Simulation summary

Sr2ZrHfO6 (No. 87) was studied in GGA-PBEsol, where its energy difference ΔE with respect to the Amm2 phase equals -39.52 meV/atom. Within MACE-MPA-0 (machine-learned potential), Sr2ZrTiO6 (No. 99) is found to have an energy difference ΔE with respect to the Amm2 phase of 7.90 meV/atom.